Ti₄Ni₂P₃ in Amm2 by r2SCAN → average Bader charge of Ti 1.26 e, average Bader charge of Ni -0.22 e, average Bader charge of P -1.53 e
MnC4N6 in Pnnm by r2SCAN shifted to the HSE06 gap → static refractive index n(0) 1.69, ε_∞ 2.85, n at 589 nm 1.72, long-wavelength Δn 0.507, Δn at 589 nm 0.538, Abbe number 36
NdIrIn₂ in Cmcm by r2SCAN → bulk modulus 96 GPa
Ag₃ZnF₆ in P2₁/c by r2SCAN → convex hull distance ΔE_hull 15 meV atom⁻¹, cohesive energy 3.17 eV atom⁻¹, density 6.16 g/cc
Li2CuI3 in Cc by r2SCAN+rVV10 → closest Cu–I contact distance 2.61 angstrom, closest Li–I contact distance 2.73 angstrom
Ba₂MgSnTe₅ in Cmc2₁ by r2SCAN+rVV10 shifted to the HSE06 gap → theoretical onset energy in excess of the band gap E_g 0.04 eV, photon energy hν at the 10 per micron onset of direct absorption 1.65 eV, absorption coefficient at 589 nm from direct transitions 14 per μm, ideal solar cell efficiency for a 0.5 μm thick absorber with direct absorption only 8.6 %
Cs2LiAlAs2 in Ibam by HSE06 → theoretical direct gap E_g^dir 2.26 eV, theoretical energy gap including spin-orbit interaction 2.13 eV
Pd₇Au₅ in C2/m by r2SCAN → volume-specific absorption cross-section σ_abs/V of a small sphere in H₂O (400–700 nm) 19 μm²/μm³, volume-specific absorption cross-section σ_abs/V of a small sphere in H₂O (700–1350 nm) 4.6 μm²/μm³
AgTa₂Te₄ in Pm by r2SCAN+rVV10 → wavelength of the reflectance dip 520 nm, reflectivity at the dip 34 %
Sr3Hf2ZrAs6 in C2/m by r2SCAN → elastic constant C46 20.7 GPa
Ag₃InTiTe₄ in P4̄3m by r2SCAN → r2SCAN-calculated gap in the absence of spin-orbit effects 1.33 eV
MoCoIr₂ in Cmcm, 193Ir Mössbauer spectroscopy by r2SCAN → Ir Mössbauer shift δ (w.r.t. Ir metal) 0.95 mm/s
Ca2Au5Al3 in Cmc21 by r2SCAN → formation energy per atom -0.6 eV atom⁻¹
Ag₂SiF₈ in C2/m by r2SCAN → elastic constant C46 3.2 GPa
LaCrFeC2 in I-4m2 by r2SCAN → 5d orbital population per La atom (occupied states) 2.0, 4f orbital population per La atom (occupied states) 0.2, lanthanum 4f band centre (filled states only, Fermi level at zero) -1.93 eV, 3d orbital population per Cr atom (occupied states) 5.0, chromium 3d band centre (filled states only, Fermi level at zero) -2.66 eV, 3d orbital population per Fe atom (occupied states) 6.7
AgIrS2 in R-3m by r2SCAN → energy separation between the two highest valence bands 0.29 eV
Ba2LuS3Br in P4/nmm by r2SCAN+rVV10 → V/N 30 A^3/atom
CsMoF₅ in C2/c by r2SCAN+U → EFG V_zz (Cs) 1.26 ×10²¹ V/m², Cs-site field-gradient asymmetry parameter 0.21, modulus of the cesium nuclear quadrupole coupling e²Qq/h 0.104 MHz, highest-frequency Cs NQR line 0.022 MHz, EFG V_zz (Mo) -1.62 ×10²¹ V/m², Mo-site field-gradient asymmetry parameter 0.29
Sc₂W₂C₃ in C2/m by r2SCAN → reflectance (λ = 450 nm) 40 %, reflectance (λ = 550 nm) 46 %, reflectance (λ = 633 nm) 48 %, reflectance (λ = 650 nm) 48 %
double perovskite Ca₂LaRuO₆ by HSE06 → theoretical E_g 2.9 eV
La2NiSn3 in Cm by r2SCAN → V/N 26 A^3/atom
Ba₂MgUTe₅ in Cmc2₁ by r2SCAN+rVV10 → formation energy per atom -1.5 eV atom⁻¹
AgCuIn₂Te₂Se₂ in C2 by r2SCAN+rVV10 → elastic constant C44 21.6 GPa, elastic constant C55 10.0 GPa, elastic constant C66 24.2 GPa, elastic constant C15 -0.3 GPa, elastic constant C25 -0.2 GPa, elastic constant C35 0.6 GPa
Rb₂TlFeO₄ in I4̄ by r2SCAN+U → formation energy per atom -1.4 eV atom⁻¹